Q: What does PBEsol give for rhombohedral Ag<sub>3</sub>Rb<sub>2</sub>FrP<sub>2</sub> (space group R-3m)?
A: The lowest ω<sub>opt</sub>(Γ) (< 0 if imaginary) is 42.25 cm-1.

Task: estimate the PET-MAD-S 1.6 (machine-learned potential) result for monoclinic ordered Sn<sub>2.5</sub>Ge<sub>0.5</sub>Si<sub>2</sub>C (space group Cm).
Answer: lowest ω<sub>opt</sub>(Γ) (< 0 if imaginary) 63.48 cm-1

Q: What does PBEsol give for cubic PbCuSc (space group F-43m)?
A: The lowest ω<sub>opt</sub>(Γ) (< 0 if imaginary) is 161.0 cm-1.

Task: estimate the PBEsol result for ZrV3In2C2 (space group P3m1).
Answer: lowest ω<sub>opt</sub>(Γ) (< 0 if imaginary) 66.22 cm-1, basal-plane ρ<sub>e</sub>-ph at 300 K 55.28 μΩ cm, c-axis resistivity due to electron-phonon scattering at 300 K 119.9 μΩ cm, total EPC strength λ 0.461 and electron mean free path at 300 K 3.824 nm